Task: estimate the r2SCAN+rVV10 result for Cs2CeSc2Se6 [C2/m].
Answer: E_f -1.87 eV per atom

Task: estimate the r2SCAN+rVV10 result for HgZrI4 [C2/c].
Answer: E_f -0.80 eV per atom